RPBE//r2SCAN+rVV10 predicts that the reaction N-H* + SiH(NMe2)3 → N-Si(NMe2)3* + H2 (first ligand exchange) on β-Si$_3$N$_4$ (0001) surface with NH$_2$ and NH densities of 6.0 and 6.0 nm⁻², respectively (1.50 nm² simulation cell) (remark: not checked against measurements; includes a rearrangement after desorption) has a desorption energy of the gaseous product of -0.84 eV.
r2SCAN gives interstitial Sb in amorphous Si$_3$N$_4$ (energetically preferred site of each cell, arithmetic mean over cells) (remark: not checked against measurements; a learned potential made the glass; the guest binds to a flaw of the glass in some cells) a transition level above valence band (+3/+2) of 0.89 eV, a transition level above valence band (+2/+1) of 0.92 eV, a transition level above valence band (+1/0) of 1.68 eV and a transition level above valence band (0/-1) of 1.95 eV.
r2SCAN predicts that an O atom (bonded to 1 In and 2 Ga; 2.51 Å from the defect) at interstitial H (charge -1; as H on metal; nearest metals In at 1.8 Å, Ga at 2.7 Å, In at 2.9 Å, Ga at 3.3 Å and Ga at 3.7 Å) in amorphous InGaZnO_x (In/Ga/Zn molar ratio 2/2/1) (remark: such values missed their lab check; a learned potential made the glass; usually not the lowest form at this charge; includes a lasting rearrangement of the glass) has a quadrupole coupling C_Q of ¹⁷O of 5.12 MHz and a field-gradient asymmetry η of 0.04.
r2SCAN+rVV10 gives the reaction Sn (adatom) + Al (top layer) → Sn (top layer) + Al (adatom) (an adatom's exchange into the top layer) on clean AlAs (110) facet (1.36 nm² simulation cell) a zero-point correction to the reaction energy of -0.01 eV.
rev-vdW-DF2 gives the reaction CH2OH* → HCHO* + H* on Ni/Si-terminated NiSi(111) (remark: not checked against measurements) a reaction energy (each species adsorbed separately) of -1.04 eV.
detailed balance with unit sticking on r2SCAN+rVV10//rev-vdW-DF2 predicts that BH3 adsorbed on Ir(211) (remark: the same calculation in rev-vdW-DF2 missed its lab check on binding energies; some starts fell apart, so it may be short-lived) has a log10 of the desorption rate constant in s⁻¹ (200 °C) of -13.4, a log10 of the desorption rate constant in s⁻¹ (300 °C) of -8.2 and a log10 of the desorption rate constant in s⁻¹ (400 °C) of -4.6.
r2SCAN-D4//PBE0-D3(BJ) gives the gas-phase reaction SnH2Cl2 → SnH2Cl + Cl a bond dissociation enthalpy at 298 K of 375.9 kJ/mol.
scalar-relativistic r2SCAN predicts that an isolated Sc⁰–Sb⁰ atom pair (spin-polarized (unrestricted), lowest state found) has a net number of unpaired spins (0.6 Å apart) of 2, a net number of unpaired spins (0.7 Å apart) of 2, a net number of unpaired spins (0.8 Å apart) of 2, a net number of unpaired spins (0.9 Å apart) of 2, a net number of unpaired spins (1 Å apart) of 2 and a net number of unpaired spins (1.1 Å apart) of 2.
r2SCAN gives a suspended 0.59 nm diameter [001]-oriented nanowire of orthorhombic IrSi in Pnma (Ir$_6$Si$_6$ per period, 12 atoms in total) (remark: not checked against measurements; partly reconstructed from the ideal cut; magnetic here, unlike the bulk, perhaps spuriously) an excess energy over the bulk crystal (0 K) of 1.500 eV/atom and an excess energy per nominal surface area (0 K) of 2.49 J/m².
HSE06 predicts that the point defect Cr$_{i}$ in cubic C in Fd$\bar{3}$m (remark: a lower state may be missing; this method missed its lab check on levels) has an emission width at 300 K (hole capture at charge -1) of 0.31 eV.
HSE06 predicts that a nearest-neighbor Ti$_{Hf}$–Va$_{O}$ pair in m-HfO$_2$ (charge -1, spin 1/2, on the O site with 3 Hf at a mean 2.08 Å, about C1 symmetry, nucleus: Hf with 6 O at 2.03 to 2.27 Å, 3.31 Å from the atom with the most spin) (remark: hardly checked against measurements for such a metal; the isotropic part lacks core polarization) has an isotropic ¹⁷⁷Hf hyperfine coupling a of -37.3 MHz and an axial ¹⁷⁷Hf hyperfine coupling b (A∥ = a + 2b) of -1.77 MHz.
r2SCAN on r2SCAN+rVV10 geometries predicts that a vacancy of O at the 180° domain wall on (10-10) in wurtzite ZnO (the zigzag inversion boundary IDB*, charge +2, one defect per 101 Å² of wall) (remark: not checked against measurements; uncorrected for its images' field, which can attract the wall) has a binding energy to the wall (positive if they attract) of 0.262 eV and a size of its energy difference between the two domains of 0.000 eV.
PBEsol predicts that S interstitial migration in AlN (path: the lowest for long-range travel within one plane, charge -2) (remark: depends on the cell's size; a rival form or path lies close; not checked against measurements) has a migration volume (positive if pressure raises the barrier) of 6.2 Å³, a slope of the migration barrier with tensile biaxial strain in the (001) plane of 117 meV/%, a slope of the migration barrier with tensile strain under uniaxial stress along [100] (minimum over orientations) of 10 meV/% and a slope of the migration barrier with tensile strain under uniaxial stress along [100] (maximum over orientations) of 68 meV/%.
rev-vdW-DF2//r2SCAN+rVV10 predicts that CH2F2 adsorbed on Si(100)-(2×1), with one Cl on each dimer atom (coverage 0.85 per nm², intact) (remark: not checked against measurements) has an adsorption energy (negative if bound) of -0.14 eV.
r2SCAN+rVV10 with HSE06 band edges gives the point defect B$_{Te}$ in rhombohedral Bi$_2$Te$_3$ in R$\bar{3}$m (6c site, 3 Bi and 2 Te neighbors at an average distance of 3.36 Å) (remark: this method missed its lab check on levels) a zero phonon line (hole capture at charge +2) of 0.58 eV, a relaxation energy (hole capture at charge +2) of 0.25 eV, a mean phonon energy (hole capture at charge +2) of 16 meV, a lower bound on the Huang Rhys factor (hole capture at charge +2) of 15.8, a classical barrier to nonradiative capture (hole capture at charge +2) of 0.10 eV and an emission width at 300 K (hole capture at charge +2) of 0.27 eV.
optB86b-vdW predicts that an antiparallel SnSe$_2$ homobilayer switching from AbC AcB to AbC BaC stacking by interlayer sliding (out-of-plane pressure of 4 GPa, stacking labeled bottom to top, anions in uppercase) (remark: not checked against measurements; sensitive to the choice of valence shells) has an energy of a shear domain wall (Frenkel-Kontorova model) of 1.285 eV/nm, an energy of a tensile domain wall (Frenkel-Kontorova model) of 2.082 eV/nm and a width of a tensile domain wall (Frenkel-Kontorova model) of 2.96 nm.
HSE06 on r2SCAN geometries (VASP) gives interstitial lithium at a (110) antiphase domain boundary in cubic GaAs in F$\bar{4}$3m (boundary laterally shifted from the ideal geometry, q = +1, referenced to the defect's lowest-energy bulk site) (remark: not checked against measurements) a site energy (1.0 Å from the fault's middle, beside 1 Ga and 3 As) of 0.045 eV and a site energy (5.0 Å from the fault's middle, beside 4 As) of -0.013 eV.
LAK on r2SCAN geometries predicts that a Ga atom (bonded to 4 O; 3.56 Å from the defect) at interstitial H (charge -1; as H on metal; nearest metals Zn at 1.7 Å, Ga at 1.7 Å, Zn at 3.1 Å, Ga at 3.2 Å and Zn at 3.2 Å) in amorphous Ga-Zn-O with Ga:Zn = 5:1 (remark: such values missed their lab check; a learned potential made the glass; usually not the lowest form at this charge; includes a lasting rearrangement of the glass; the sign means little, as η is near 1) has a quadrupole coupling C_Q of ⁷¹Ga of 15.7 MHz.
rev-vdW-DF2 predicts that SiHOC(CH3)(CHC(CH3)(O)) adsorbed on Mo(110) has a net Bader charge on the adsorbate of -1.67 e, a work function change on adsorption (one adsorbate per 1.12 nm²) of -0.66 eV and a highest harmonic wavenumber of the adsorbate of 3037 cm-1.
LAK on r2SCAN geometries predicts that a Ga atom (bonded to 4 O; 3.94 Å from the defect) at an O vacancy holding two H (charge 0; as two H on metals; the missing O was bonded to 3 In and 1 Ga; nearest metals Ga at 1.9 Å, In at 2.2 Å, In at 2.3 Å, In at 2.5 Å and In at 3.4 Å) in amorphous In-Ga-O with In:Ga = 2:1 (remark: such values missed their lab check; a learned potential made the glass) has a quadrupole coupling C_Q of ⁷¹Ga of 15.2 MHz.
RPBE//r2SCAN+rVV10 gives the reaction GeH4(g) + H* → GeH3* + H2(g) (exchange with a surface group; the molecule's Ge atom gives one of its own H atoms to the leaving group, and takes the surface's) at a surface Ge atom on Ge(001) surface with a 2×1 surface unit cell and H termination (2.56 nm² simulation cell) (remark: not checked against measurements) an adsorption energy before reaction (negative if bound) of 0.18 eV, a reaction energy (from the separated reactants to the separated products) of -0.24 eV, a reaction energy (from the separated reactants to the adsorbed products, before desorption) of -0.11 eV and a desorption energy of the gaseous product of -0.13 eV.
r2SCAN-D4/SMD//B3LYP-D4 gives the aqueous cleavage of the As-O bond of As(OH)2-OAs(OH)2 (a cluster model of the native oxide of a III-V compound of As) by OH⁻ (1 M etchant, 3 more waters treated explicitly, associative channel) (remark: this method missed its lab check) a Gibbs energy barrier at 25 °C (largest rise from the reactants or any minimum reached first) of 57.6 kJ/mol and a log10 of the Eyring rate per bond in s⁻¹ (25 °C, 1 mol/L of etchant) of 2.7.
RPBE//r2SCAN+rVV10 predicts that an inhibitor layer of butyl(dimethylamino)dimethylsilane (bound by SiMe2(nBu)(NMe2) → SiC8H20N* + ½ H2) on clean tungsten (110) surface (1.48 nm² periodic slab model) (remark: r2SCAN+rVV10 missed its lab check on layers' densities and losses) has a reaction energy per added molecule (from 0 to 0.7 per nm²) of 0.51 eV, a reaction energy per added molecule (from 0.7 to 1.3 per nm²) of 0.84 eV, a reaction energy per added molecule (from 1.3 to 2 per nm²) of 2.00 eV and a reaction energy per added molecule (from 2 to 2.7 per nm²) of 2.27 eV.
optB88-vdW//rev-vdW-DF2 gives H loss from CH$_3$C(CH)CH$_2$* to give CH$_3$C(CH)CH* and H* on the N-terminated (10$\bar{1}$1) facet of epsilon-TaN (remark: not checked against measurements) a reaction energy (each species adsorbed separately) of -0.65 eV.